Computed values

PET-MAD-S 1.6 (machine-learned potential) predicts that a (010)-oriented orthorhombic Hf$_5$Ga surface in Cmmm (13.1 Å slab) has a surface energy γ of 2.16 J m-2.

r2SCAN meta-GGA predicts that tetragonal In$_2$SbSe in P4/mmm has a unit-cell edge length a of 4.241 Å, a cell parameter along the c axis of 5.892 Å, a volumetric mass density of 6.742 g/cm^3, a nearest-neighbor distance averaged over all atoms of 2.946 Å and a minimum atomic pair distance r$_{min}$ of 2.946 Å.

r2SCAN+rVV10 gives a (11-20)-oriented hexagonal MgTi$_5$ surface in P-6m2 (4.4 Å slab) (remark: doubtful: it includes the strain energy of another functional's geometry) a surface energy γ of 1.93 J m-2.

r2SCAN meta-GGA gives a (110)-oriented tetragonal Y$_3$AgZn$_2$ surface in P4/mmm (7.5 Å slab) a surface energy γ of 1.16 J m-2.